We ran r²SCAN+U+rVV10 on Cs2MnPdBr6 (Fm-3m) and found that its highest NQR line (Br) is 128 MHz.
We ran r²SCAN on Ba6Mg2In (Fmmm) and found that its highest NQR line (In) is 1.54 MHz.
When cesium silver indium chloride double perovskite is calculated with r²SCAN+rVV10, the highest NQR line (Cl) is 13.9 MHz.
We ran r²SCAN+rVV10 on Cs2TlAsBr6 (Fm-3m) and found that its highest NQR line (Br) is 120 MHz.
When NaLiMoCl6 (P-31c) is calculated with r²SCAN+U, the highest NQR line (Cl) is 12.2 MHz.
We ran r²SCAN on SrPd3Rh4O12 (Im-3) and found that its highest NQR line (O) is 1.80 MHz.
When Fr2KYBr6 (Fm-3m) is calculated with r²SCAN+rVV10, the highest NQR line (Br) is 22.9 MHz.
We ran r²SCAN+rVV10 on Fr2NaTlCl6 (Fm-3m) and found that its highest NQR line (Cl) is 13.5 MHz.